Calculated properties

| Crystal | Space group | System | Method | Frequency below which heat is carried in 100 nm grains (50%) [cm-1] | Frequency below which heat is carried in 100 nm grains (90%) [cm-1] |
|---|---|---|---|---|---|
| rhombohedral WCrF$_{6}$ | R$\bar{3}$, rhombohedral | evaluated at temperature T = 600 K | r2SCAN+U | 60 | 162 |
| CdAl4O7 | C2/c | at 600 K | r²SCAN | 100 | 480 |
| alpha-V$_{2}$Mg$_{2}$O$_{7}$ | - | evaluated at temperature T = 600 K | r²SCAN | 82 | 209 |
| orthorhombic EuNaAsS$_{4}$ | Ama2, orthorhombic | evaluated at temperature T = 300 K | r²SCAN | 32 | 98 |